DFT results

With SG4, we obtain for Ta$_3$VW$_2$ (P4/mmm) a DOS near E$_F$ (about ±0.2 eV) of 1.024 states/eV per atom.

With BLYP, we obtain for GaLa$_3$Zn$_2$ (P4/mmm) (biaxial ε$_∥$ = -0.75%, (100) plane) a DOS near E$_F$ (about ±0.2 eV) of 1.158 states/eV per atom, an E(ε) − E(0) of 0.755 meV atom⁻¹ and a mean in-plane stress σ$_∥$ (positive = tensile) of -0.481 GPa.

With r2SCAN meta-GGA, we obtain for V3Nb3Pt2 (Pmm2) a DOS near E$_F$ (about ±0.2 eV) of 1.369 states/eV per atom.

Calculations on Pd$_3$Si$_2$ (R$\bar{3}$m) (biaxially strained by +2.4% in the (0001) plane, cell otherwise fixed) with TM yield a DOS near E$_F$ (about ±0.2 eV) of 0.481 states/eV per atom, an E(ε) − E(0) of 17.13 meV atom⁻¹ and a mean in-plane stress σ$_∥$ (positive = tensile) of 7.748 GPa.

Calculations on PdTa$_2$ (I4/mmm) with HSE06 hybrid DFT yield a DOS near E$_F$ (about ±0.2 eV) of 0.794 states/eV per atom and an average electron speed at the Fermi level of 4.356 10⁵ m/s.

Calculations on MgOSc$_3$ (Pm$\bar{3}$m) (applied [110]–[001] shear of +1.5%) with r2SCAN meta-GGA yield a DOS near E$_F$ (about ±0.2 eV) of 0.522 states/eV per atom, an E(ε) − E(0) of 1.021 meV atom⁻¹ and a shearing stress (τ) of 1.204 GPa.

With HSE06 hybrid DFT, we obtain for hcp Ag (P63/mmc) (+0.75% shear strain between [11-20] and [0001]) a DOS near E$_F$ (about ±0.2 eV) of 0.252 states/eV per atom, an average electron speed at the Fermi level of 14.53 10⁵ m/s, an E(ε) − E(0) of 0.002 meV atom⁻¹ and a shearing stress (τ) of 0.095 GPa.

With r2SCAN meta-GGA, we obtain for silicon phosphide (I4mm) (keeping the GeP lattice) a DOS near E$_F$ (about ±0.2 eV) of 0.200 states/eV per atom, an average electron speed at the Fermi level of 14.68 10⁵ m/s, a free-carrier plasma energy averaged over all directions of 7.881 eV, an in-plane Drude plasma frequency of 9.412 eV, an unscreened plasma frequency along c of 3.026 eV and a product of resistivity and electron mean free path, averaged over directions of 11.57 10⁻¹⁶ Ω m².

With HISS, we obtain for LaPd2In (R-3m) a DOS near E$_F$ (about ±0.2 eV) of 0.426 states/eV per atom, an average electron speed at the Fermi level of 6.901 10⁵ m/s, a Hill-averaged shear modulus G$_H$ of 32.21 GPa, an E$_{Hill}$ of 85.27 GPa, an elastic constant C$_{11}$ of 145.2 GPa and an elastic constant C$_{12}$ of 70.85 GPa.

Calculations on gallium phosphide (I4mm) with DFT-LDA yield a DOS near E$_F$ (about ±0.2 eV) of 0.367 states/eV per atom and an average electron speed at the Fermi level of 8.463 10⁵ m/s.

With HSE06 hybrid DFT, we obtain for indium(III) telluride (R$\bar{3}$c) (keeping the Sc$_2$Te$_3$ lattice) a DOS near E$_F$ (about ±0.2 eV) of 0.065 states/eV per atom.

With r2SCAN+D3(BJ)+SOC, we obtain for Ru$_6$TiW (P$\bar{6}$m2) a DOS near E$_F$ (about ±0.2 eV) of 1.137 states/eV per atom.

Calculations on D019 WIr3 (P63/mmc) with OFR2 (remark: doubtful) yield a DOS near E$_F$ (about ±0.2 eV) of 0.607 states/eV per atom.

Experiment gives unstrained Mn3Si (DO3, Fm-3m) an ordered moment of 1.72 μB (for Mn, B site). With HSE06 hybrid DFT, we obtain for Heusler-type trimanganese silicide (-3.6% strain along [001], no Poisson relaxation) a DOS near E$_F$ (about ±0.2 eV) of 0.330 states/eV per atom, a spin polarization near E$_F$ of -100 % and a maximum spin magnetic moment on a single atom of 1.144 μ_B.

With r2SCAN meta-GGA, we obtain for GeNi$_2$SiTi$_2$ (P4mm) a DOS near E$_F$ (about ±0.2 eV) of 0.482 states/eV per atom, a free-carrier plasma energy averaged over all directions of 2.136 eV, an in-plane Drude plasma frequency of 2.159 eV, an unscreened plasma frequency along c of 2.091 eV, a product of resistivity and electron mean free path, averaged over directions of 27.80 10⁻¹⁶ Ω m² and a basal-plane ρλ of 30.14 10⁻¹⁶ Ω m².

Calculations on CaNiAuSi2 (I-4m2) with HSE06 hybrid DFT yield a DOS near E$_F$ (about ±0.2 eV) of 0.373 states/eV per atom, a Hill-averaged shear modulus G$_H$ of 48.39 GPa, an E$_{Hill}$ of 126.4 GPa, an elastic constant C$_{11}$ of 177.9 GPa, an elastic constant C$_{12}$ of 52.45 GPa and an elastic constant C$_{13}$ of 82.77 GPa.

With HSE06 hybrid DFT, we obtain for Ga$_2$InSn (P4/mmm) a DOS near E$_F$ (about ±0.2 eV) of 0.402 states/eV per atom, an elastic constant C$_{11}$ of 57.94 GPa, an elastic constant C$_{12}$ of 38.12 GPa, an elastic constant C$_{13}$ of 35.98 GPa, an elastic constant C$_{33}$ of 93.90 GPa and an elastic constant C$_{44}$ of -0.12 GPa.

Calculations on tantalum disilicide (P4/nmm) with HSE06 hybrid DFT yield a DOS near E$_F$ (about ±0.2 eV) of 0.267 states/eV per atom.

With r2SCAN+rVV10, we obtain for GaMnRu$_2$ (Fm$\bar{3}$m) (keeping the Co$_2$MnGa lattice) a DOS near E$_F$ (about ±0.2 eV) of 0.260 states/eV per atom, an average electron speed at the Fermi level of 4.321 10⁵ m/s, a spin polarization near E$_F$ of 65.81 % and a maximum spin magnetic moment on a single atom of 2.503 μ_B.

Calculations on Zr4InAl (P-6m2) with DFT-LDA yield a DOS near E$_F$ (about ±0.2 eV) of 0.978 states/eV per atom.

Calculations on Al$_2$Ta$_3$ (P4/mbm) with GGA-PBEsol yield a DOS near E$_F$ (about ±0.2 eV) of 0.312 states/eV per atom, a Hill-averaged shear modulus G$_H$ of 116.1 GPa, an E$_{Hill}$ of 288.0 GPa, an elastic constant C$_{11}$ of 328.6 GPa, an elastic constant C$_{12}$ of 111.0 GPa and an elastic constant C$_{13}$ of 126.9 GPa.

With HSE06 hybrid DFT, we obtain for BaCdGaPd (R3m) (+2% axial strain in the [0001] direction) a DOS near E$_F$ (about ±0.2 eV) of 0.479 states/eV per atom, an average electron speed at the Fermi level of 6.179 10⁵ m/s, an E(ε) − E(0) of 1.749 meV atom⁻¹ and a uniaxial normal stress (compression negative) of 0.940 GPa.

Calculations on NScZr (P$\bar{6}$m2) (biaxial ε$_∥$ = -0.75%, (11$\bar{2}$0) plane) with HSE06 hybrid DFT yield a DOS near E$_F$ (about ±0.2 eV) of 0.217 states/eV per atom, an E(ε) − E(0) of 1.600 meV atom⁻¹ and a mean in-plane stress σ$_∥$ (positive = tensile) of -2.217 GPa.

With M11-L, we obtain for AuCaLa$_3$ (Pm$\bar{3}$m) (keeping the Sr$_3$CaAu lattice) a DOS near E$_F$ (about ±0.2 eV) of 2.843 states/eV per atom.

With vdW-DF, we obtain for Ga$_4$La (I4/mmm) a DOS near E$_F$ (about ±0.2 eV) of 0.432 states/eV per atom.

With DFT-LDA, we obtain for Ca1 Mn1 P2 Rh1 (I-4m2, tetragonal) (uniaxial strain ε = -1% along [100]) a DOS near E$_F$ (about ±0.2 eV) of 0.436 states/eV per atom, an E(ε) − E(0) of 1.155 meV atom⁻¹ and a uniaxial normal stress (compression negative) of -2.479 GPa.

With vdW-DF-cx, we obtain for omega-phase titanium (-2.4% axial strain in the [1$\bar{1}$00] direction) (remark: doubtful: the average over energy may be far from the value at the Fermi level itself, and can even change the other way) a DOS near E$_F$ (about ±0.2 eV) of 0.998 states/eV per atom.

With GGA-PBEsol, we obtain for BaLaSc2O6 (Fm-3m) a DOS near E$_F$ (about ±0.2 eV) of 0.766 states/eV per atom, a Hill-averaged shear modulus G$_H$ of 71.60 GPa, an E$_{Hill}$ of 184.9 GPa, an elastic constant C$_{11}$ of 283.5 GPa, an elastic constant C$_{12}$ of 79.58 GPa and an elastic constant C$_{44}$ of 56.34 GPa.

Calculations on HfMoGaC (P-3m1) with AM05 yield a DOS near E$_F$ (about ±0.2 eV) of 0.317 states/eV per atom.

With HISS, we obtain for C$_3$Cr$_2$Ta$_2$ (C2/m) a DOS near E$_F$ (about ±0.2 eV) of 0.124 states/eV per atom, a Hill-averaged shear modulus G$_H$ of 186.4 GPa, an E$_{Hill}$ of 459.0 GPa, a ν$_H$ of 0.231, an aggregate compressional wave velocity V$_P$ of 6.874 km s⁻¹ and a polycrystalline transverse sound velocity of 4.066 km s⁻¹.

With r2SCAN meta-GGA, we obtain for TaTi$_2$W$_3$ (P4/mmm) a DOS near E$_F$ (about ±0.2 eV) of 1.339 states/eV per atom.

With DFT-LDA, we obtain for AgNiP (F$\bar{4}$3m) a DOS near E$_F$ (about ±0.2 eV) of 0.615 states/eV per atom and an average electron speed at the Fermi level of 6.237 10⁵ m/s.